First-principles data

mTASK predicts that trigonal Cd2Pb2SSe3 in P3m1, trigonal has a theoretical VBM–CBM gap of 2.39 eV.
DFT (r2SCAN) gives SrIr2Si2 in I4/mmm (-3% uniaxial strain along [100]) a density of states within about 0.2 eV of the Fermi energy of 0.255 states/eV per atom, a total energy per atom referenced to zero strain of 12.70 meV/atom and a uniaxial stress σ (positive in tension) of -7.335 GPa.
MACE-MPA-0 (machine-learned potential) gives Mg6NAsBi2 in Fm-3m (remark: without LO-TO splitting) a highest Γ-point phonon frequency of 335 1/cm.
DFT (r2SCAN) gives Ba4Au2BiP in Pmmm (+2.25% shear strain between [001] and [010]) a total energy per atom referenced to zero strain of 0.854 meV/atom and a shear stress σs of 0.374 GPa.